Calculated properties

According to BEEF-vdW, BaSr3SbBr5 [Imm2] (-2.4% biaxial strain in the (010) plane) has a total energy per atom referenced to zero strain of 6.858 meV per atom and an avg. in-plane stress (+ = tension) of -1.175 GPa.
According to MACE-MPA-0 (machine-learned potential), Hf3TiPd2 [P4mm] (-1.6% biaxial strain in the (001) plane) has a total energy per atom referenced to zero strain of 3.418 meV per atom and an avg. in-plane stress (+ = tension) of -1.821 GPa.
At the HSE06 hybrid DFT level, orthorhombic Si7C [Amm2, orthorhombic] (shear strain of +2.25% between the [100] and [001] directions) shows a total energy per atom referenced to zero strain of 2.434 meV per atom and a shearing stress of 1.992 GPa.
According to SevenNet-l3i5 (machine-learned potential), rutile MoO2 [P42/mnm] (+2.4% shear strain between [110] and [001]) has a total energy per atom referenced to zero strain of 0.509 meV per atom and a shearing stress of 0.740 GPa.
At the HSE06+D3(BJ) level, monoclinic HfSnS2Se2 [Cm, monoclinic] (-4.5% axial strain in the [001] direction) shows a total energy per atom referenced to zero strain of 16.06 meV per atom and an axial stress under uniaxial loading (tensile positive) of -4.956 GPa.
At the r2SCAN meta-GGA level, Hg2SeTe [P3m1] (+2.25% uniaxial strain along [1-100], other dimensions held) shows a total energy per atom referenced to zero strain of 2.985 meV per atom and an axial stress under uniaxial loading (tensile positive) of 1.314 GPa.
At the r2SCAN meta-GGA level, MgCdSSe [P3m1] (+1% biaxial strain in the (0001) plane) shows a total energy per atom referenced to zero strain of 1.414 meV per atom and an avg. in-plane stress (+ = tension) of 0.869 GPa.
According to EAM (force field), hcp Co [P63/mmc] (+1% uniaxial strain along [1-100]) has a total energy per atom referenced to zero strain of 0.780 meV per atom and an axial stress under uniaxial loading (tensile positive) of 2.232 GPa.
According to r2SCAN meta-GGA, hexagonal AgCuAl2O4 [P-6m2, hexagonal] ((0001) plane strained biaxially by -2.4%) has a total energy per atom referenced to zero strain of 15.36 meV per atom and an avg. in-plane stress (+ = tension) of -10.32 GPa.
According to PET-OMat-S (machine-learned potential), rhombohedral KAsF6 [R-3, rhombohedral] (-3% axial strain in the [0001] direction) has a total energy per atom referenced to zero strain of 1.419 meV per atom and an axial stress under uniaxial loading (tensile positive) of -1.054 GPa.
According to AM05, monoclinic MgGaTlSe2Te2 [C2, monoclinic] (shear strain of +3% between the [001] and [010] directions) has a total energy per atom referenced to zero strain of 1.456 meV per atom and a shearing stress of 0.502 GPa.
According to BLYP, Li3PTeSe3 [Cm] (-0.75% biaxial strain in the (100) plane) has a total energy per atom referenced to zero strain of 0.551 meV per atom and an avg. in-plane stress (+ = tension) of -0.374 GPa.
According to DFT-LDA, rhombohedral HfSe2 [R-3m, rhombohedral] (under biaxial strain of +3% in the (0001) plane, other dimensions fixed) has a total energy per atom referenced to zero strain of 18.15 meV per atom and an avg. in-plane stress (+ = tension) of 3.839 GPa.
At the MACE-MPA-0 (machine-learned potential) level, WO3 [P-421m] (-0.75% biaxial strain in the (001) plane) shows a total energy per atom referenced to zero strain of 1.386 meV per atom and an avg. in-plane stress (+ = tension) of -2.613 GPa.
According to PET-OMat-S (machine-learned potential), tetragonal NbIrCo2 [P4/mmm, tetragonal] (under biaxial strain of +1.6% in the (110) plane, other dimensions fixed) has a total energy per atom referenced to zero strain of 11.60 meV per atom and an avg. in-plane stress (+ = tension) of 8.511 GPa.
According to PET-OMat-S (machine-learned potential), tetragonal Mg2ZnO3 [P4/nmm, tetragonal] (+1.5% axial strain in the [100] direction) has a total energy per atom referenced to zero strain of 1.594 meV per atom and an axial stress under uniaxial loading (tensile positive) of 3.475 GPa.
At the rev-vdW-DF2 level, rhombohedral WS2 (shear strain of +4.5% between the [1-100] and [11-20] directions) shows a total energy per atom referenced to zero strain of 10.77 meV per atom and a shearing stress of 4.258 GPa.
At the r2SCAN meta-GGA level, delafossite LaCuO2 [R-3m, rhombohedral] ((0001) plane strained biaxially by -2.4%) shows a total energy per atom referenced to zero strain of 11.49 meV per atom and an avg. in-plane stress (+ = tension) of -4.337 GPa.
At the rVV10 level, monoclinic MoSTe [Cm, monoclinic] (-1.5% axial strain in the [010] direction) shows a total energy per atom referenced to zero strain of 2.275 meV per atom and an axial stress under uniaxial loading (tensile positive) of -2.164 GPa.
At the rigid-ion Morse (force field) level, orthorhombic BaSr5Si2O10 [Fmm2, orthorhombic] ((001) plane strained biaxially by -3.6%) shows a total energy per atom referenced to zero strain of 16.88 meV per atom and an avg. in-plane stress (+ = tension) of -4.779 GPa.
According to DFT (PBEsol), Ca2AuO2Br [R-3m] (-4.5% biaxial strain in the (0001) plane, other dimensions held) has a total energy per atom referenced to zero strain of 40.77 meV per atom and an avg. in-plane stress (+ = tension) of -8.262 GPa.
At the GFN1-xTB (tight binding) level, InP (shear strain of +1.2% between the [110] and [001] directions) shows a total energy per atom referenced to zero strain of 0.382 meV per atom and a shearing stress of 0.394 GPa.
At the MACE-MPA-0 (machine-learned potential) level, tetragonal CaCo2Si2 [I4/mmm, tetragonal] (ε = +3% along [110], all other strain components zero) shows a total energy per atom referenced to zero strain of 8.113 meV per atom and an axial stress under uniaxial loading (tensile positive) of 5.479 GPa.
At the r2SCAN+rVV10 level, trigonal ordered Sn0.6Ge0.4S2 [P-3m1, trigonal] (under biaxial strain of -2.4% in the (0001) plane, other dimensions fixed) shows a total energy per atom referenced to zero strain of 15.22 meV per atom and an avg. in-plane stress (+ = tension) of -4.944 GPa.